Simulation summary

At the r2SCAN+rVV10 level, orthorhombic Ca4SbS2 (Cmcm) shows a CBM effective mass of 0.41 m_e.

According to r2SCAN+rVV10, trigonal SnTbRbBr6 (P312) has a CBM effective mass of 1.70 m_e.

According to r2SCAN, Ba3Ga3N5 (P-1) has a CBM effective mass of 0.26 m_e.

According to r2SCAN, monoclinic ZnNa2PH (P21/m) has a CBM effective mass of 0.53 m_e.

According to r2SCAN, trigonal ZnTa2O6 (zinc tantalate) (P321) has a CBM effective mass of 2.00 m_e.

According to r2SCAN+rVV10, Al7Te10 (R32) has a CBM effective mass of 0.96 m_e.

At the r2SCAN+rVV10 level, orthorhombic Cs6Te2Se (Immm) shows a CBM effective mass of 0.34 m_e.

According to r2SCAN, rhombohedral PbSrTl2O6 (R3) has a CBM effective mass of 0.20 m_e.

According to r2SCAN, KAsIF3 (P-1) has a CBM effective mass of 4.70 m_e.

According to r2SCAN, monoclinic GdYO4H2 (Pm) has a CBM effective mass of 0.64 m_e.

At the r2SCAN+rVV10 level, monoclinic V3O8H (P21/m) shows a CBM effective mass of 2.80 m_e.

At the r2SCAN+U level, trigonal UHgTlBr6 (P-31c) shows a CBM effective mass of 30.00 m_e.

According to r2SCAN, orthorhombic Ge2ON2 (Cmc21) has a CBM effective mass of 0.33 m_e.

At the r2SCAN level, monoclinic Zn2Rb2Si8O19 (C2) shows a CBM effective mass of 0.53 m_e.

At the r2SCAN+rVV10 level, BeHI (Cmc21) shows a CBM effective mass of 0.52 m_e.

According to r2SCAN, monoclinic In3Cu3O8 (P21/c) has a CBM effective mass of 5.30 m_e.

According to r2SCAN+U, trigonal NbCrPbO6 (P-31c) has a CBM effective mass of 1.50 m_e.

At the r2SCAN+rVV10 level, Tl2HfI5Cl (I4mm) shows a CBM effective mass of 1.00 m_e.

According to r2SCAN+U, monoclinic PdFe2Na3O6 (C2/m) has a CBM effective mass of 18.00 m_e.

At the r2SCAN level, tetragonal Tm10S19 (P42/n) shows a CBM effective mass of 0.38 m_e.

According to r2SCAN+rVV10, orthorhombic SnICl (Pnma) has a CBM effective mass of 0.51 m_e.

At the r2SCAN+rVV10 level, rhombohedral Ga2HgCaBr8 (R-3) shows a CBM effective mass of 2.20 m_e.

At the r2SCAN+rVV10 level, monoclinic (NH4)2Cu(PO3F)2·2H2O (C2/m) shows a CBM effective mass of 25.00 m_e.

At the r2SCAN+U level, FePtGaO6 (P-31c) shows a CBM effective mass of 2.40 m_e.